Simulation summary

1. Ga$_7$Pt$_4$Sr$_3$ [C2/m, monoclinic]: r²SCAN Re(ε) at 633 nm -10, absorptive part ε$_2$ of the complex permittivity for 633 nm light 19